First-principles data

Formula  Space group  Case  Method  D(E) averaged from about 0.4 eV below to about 0.4 eV above E_F [states/eV per atom]
Sr2Rh4GeSb3  P-4m2  neutral Rh vacancy (site 1 of 3), 30-atom cell  GGA-PBEsol  0.599